orthorhombic Mg3Au2In (space group Pmc21)
functional: r²SCAN
Mg–Au nearest-neighbor distance: 2.71 Å
Au–In nearest-neighbor distance: 2.90 Å

Mg2Pd4Cu3 (space group C2/m)
functional: r²SCAN
4d orbital population per Pd atom (occupied states): 9.6
barycentre of the filled part of the Pd 4d band referenced to the Fermi energy: -2.98 eV
3d orbital population per Cu atom (occupied states): 9.8
barycentre of the filled part of the Cu 3d band referenced to the Fermi energy: -2.56 eV